DFT results

compound; symmetry; case; theory; remark; result
SrPtAs; No. 194; -; r²SCAN; -; resistivity ρ at 300 K 48.0 μΩ·cm
SrLaAsSe; No. 160; T/K = 600; r2SCAN+rVV10; -; "median free path ℓ of the phonons that carry heat 20 nm; median group velocity vg of the heat carriers 1.9 km s⁻¹; thermal-conductivity-weighted median phonon lifetime 9.4 ps"
MgCdO2; R-3m; electrons; HSE06 with spin–orbit coupling; -; "peak thermoelectric power factor per relaxation time at 300 K 2.1 ×10¹⁰ W/(m K² s); peak thermoelectric power factor per relaxation time at 600 K 5.8 ×10¹⁰ W/(m K² s); peak thermoelectric power factor per relaxation time at 900 K 11 ×10¹⁰ W/(m K² s)"
hexagonal sodium bismuthide; No. 194; -; r2SCAN with spin–orbit coupling; The undoped crystal's own electrons and holes change the coefficient by 10 μV/K or more up to 10¹⁹ per cm³ at 300 K, up to 10²⁰ at 600 K and up to 10²⁰ at 900 K, and the second set's often at heavier doping and lower temperature too. Those values, of which some even have their sign reversed, hang on the gap, and on giving electrons and holes the same relaxation time. r2SCAN can close a real gap. HSE06 gives these bands a gap of 0.02 eV; "intrinsic charge-carrier density (ni, 300 K) 1.3e+18 cm^-3; intrinsic charge-carrier density (ni, 600 K) 5.1e+18 cm^-3; intrinsic charge-carrier density (ni, 900 K) 1.2e+19 cm^-3"
ReO3-type scandium fluoride; -; holes; r2SCAN with spin–orbit coupling; -; "peak thermoelectric power factor per relaxation time at 300 K 36 ×10¹⁰ W/(m K² s); peak thermoelectric power factor per relaxation time at 600 K 54 ×10¹⁰ W/(m K² s); peak thermoelectric power factor per relaxation time at 900 K 63 ×10¹⁰ W/(m K² s)"
C3H9Cl3GaOP; No. 9; -; r2SCAN+rVV10 and r2SCAN; -; C46 1.6 GPa
RbV(SO4)2; No. 148; -; r2SCAN+U; without LO-TO splitting; highest phonon wavenumber at q = 0 (without LO–TO splitting) 1278 1/cm
Cu2VO3(PO4); Cm; -; r2SCAN and HSE06; signs depend on the cell's orientation; "e31 component of the piezoelectric stress tensor 0.40 C m⁻²; e32 component of the piezoelectric stress tensor 0.33 C m⁻²; e33 component of the piezoelectric stress tensor 0.53 C m⁻²; e35 component of the piezoelectric stress tensor 0.23 C m⁻²"